First-principles data

With MACE-MPA-0 (machine-learned potential), we obtain for Ba4MnNi3As4N2 in P1 (remark: doubtful: the cell and its end members may not have kept one structure) an enthalpy of mixing ΔH_mix from the C2/m end members Ba2Ni2As2N and Ba2Mn2As2N of -30.90 meV/atom.